compound; symmetry; case; theory; remark; result
modified-fluorite RuO2; -; Se-for-Ru substitution (SeRu), 25% Se; PBEsol+DMFT; -; "largest lasting moment of a d shell in the paramagnet 0.836 μB; largest instantaneous moment of a d shell 1.776 μB"
LiMnBO3; P-6; -; PBEsol+DMFT; not the ground state; "largest lasting moment of a d shell in the paramagnet 4.847 μB; largest instantaneous moment of a d shell 4.862 μB"
Ni5Au; Cmmm; -; PBEsol+DMFT; -; "largest lasting moment of a d shell in the paramagnet 0.356 μB; largest instantaneous moment of a d shell 1.034 μB; mass enhancement of the quasiparticles 2.433"
YFeC; P42/mmc; Zn substituting for Fe, 1 in 8; PBEsol+DMFT; -; "largest lasting moment of a d shell in the paramagnet 1.666 μB; largest instantaneous moment of a d shell 2.221 μB"
magnesium manganese fluoride (MgMnF4); P21/c; -; PBEsol+DMFT; -; "largest lasting moment of a d shell in the paramagnet 4.921 μB; largest instantaneous moment of a d shell 4.929 μB"
intermetallic FeCo2Ni; P4mm; -; PBEsol+DMFT; -; "largest lasting moment of a d shell in the paramagnet 1.877 μB; largest instantaneous moment of a d shell 2.425 μB"
magnesium cobalt nickel nitride (MgCoNi2N); P2/m; C-for-N substitution (CN), 1 in 6; PBEsol+DMFT; -; "largest lasting moment of a d shell in the paramagnet 0.825 μB; largest instantaneous moment of a d shell 1.533 μB"
manganese indium cobalt silicide (Mn4InCo7Si4); Immm; close pair; PBEsol+DMFT; -; "largest lasting moment of a d shell in the paramagnet 3.355 μB; largest instantaneous moment of a d shell 3.539 μB"